Q: What does RPBE give for Ga at the Σ7 (321)[-111] symmetric tilt grain boundary in bcc Mo (one solute atom per 0.93 nm²) (remark: the same calculation in r2SCAN missed its lab check)?
A: The energy change on moving the solute from a substitutional site in bulk Mo to the most stable segregation site is -0.58 eV.